Q: What does RPBE//rev-vdW-DF2 give for CH3OH adsorbed on Rh(211) already carrying 9.4 CO adsorbates per square nanometre (1.07 nm² cell) (remark: the same calculation in rev-vdW-DF2 missed its lab check on clean surfaces)?
A: The binding energy to the surface (negative if bound) is 0.46 eV and the change in adsorption energy relative to the clean surface (positive = weaker binding) is 0.67 eV.

Task: estimate the RPBE//r²SCAN+rVV10 result for the reaction N-H* + CoCp(CO)2 → N-Co(CO)2* + CpH (first ligand exchange) on NH2/NH-terminated β-Si3N4(0001) (6.0 NH2 nm⁻², 6.0 NH nm⁻²) (1.50 nm² cell) (remark: r2SCAN+rVV10 missed its lab check on barriers; the path ends above the lowest product, and the step's own rise may be far lower).
Answer: overall energy barrier including desorption (largest rise from any state to a later one) 2.83 eV